{"compound": "amorphous InGaZnO4 (cooled at 270 K/ps)", "system": "O atom (bonded to 1 In, 1 Ga and 1 Zn; 3.79 Å from the defect) at interstitial H (charge +1; as a hydroxyl; nearest metals Ga at 2.3 Å, Ga at 2.7 Å, Zn at 2.7 Å, In at 2.8 Å and Zn at 3.0 Å)", "method": "HSE06 on r2SCAN geometries", "remark": "such values missed their lab check; a learned potential made the glass", "C_Q (e²qQ/h) of ¹⁷O [MHz]": 4.11}